Simulation summary

## orthorhombic InAl2P3 in Cmc21, no. 36, temperature: 300
r2SCAN results
lattice thermal conductivity in its best direction at 300 K by the Boltzmann equation in r2SCAN: 28.72 W/(m K)
mean lattice thermal conductivity with one isotope of each element at 300 K by the Boltzmann equation in r2SCAN: 27.38 W/(m K)
share of the heat-carrying phonons' scattering that is by four-phonon collisions at 300 K by the Boltzmann equation in r2SCAN: 6.0 %
free path beyond which half of the heat is carried at 300 K by the Boltzmann equation in r2SCAN: 680.9 nm
lattice thermal conductivity along a at 300 K by the Boltzmann equation in r2SCAN: 26.21 W/(m K)
lattice thermal conductivity along b at 300 K by the Boltzmann equation in r2SCAN: 27.05 W/(m K)

## orthorhombic Zr2ZnC in Cmcm, no. 63
r2SCAN results
phonon-limited resistivity at 300 K along the best direction in r2SCAN, with any correction for spin-orbit coupling: 25.63 μΩ cm

## orthorhombic CaGe in Cmcm, no. 63
optB86b-vdW results
net magnetic moment: 0.00 μB per atom

## tetragonal TiVAl2 in P4/mmm, no. 123
r2SCAN results
bulk modulus: 114 GPa